Computed values

Formula  Case  Functional  Shortest magnesium bond at the most stable domain-wall position [Å]  Bader charge on Mg at the lowest-energy domain-wall site [e]  Shortest hafnium bond at the most stable domain-wall position [Å]  Bader charge on Hf at the lowest-energy domain-wall site [e]  d<sub>min</sub>(Mg) in the preferred domain [Å]  AIM charge of Mg (Bader partitioning) in the domain of lowest energy [e]
Mg in place of Al paired with Hf in place of Al at the 180° domain wall on (11-20) in wurtzite AlN  the armchair inversion boundary, charge 0, defect at (0.333, 0.667, 0) and (-0.667, -0.333, 0) of the non-polar parent's cell, one defect per 107 Å² of wall  r2SCAN+rVV10  1.99  1.69  1.97  2.33  1.99  1.69